Computed values

| compound | space group | case | method | remark | formation energy with Fermi level in mid gap [eV] |
|---|---|---|---|---|---|
| LiSi2N3 | Cmc21 | Li vacancy, in the growth that favours it most | r2SCAN with HSE06 band edges | further charges may be stable | 0.49 |